Task: estimate the DD-RSH-CAM result for selenium on the sulfur site (Se_S) in wurtzite CdS.
Answer: d_min(Se–S), q = +2 2.25 Å and displacement of Se from the lattice site in charge state +2 0.93 Å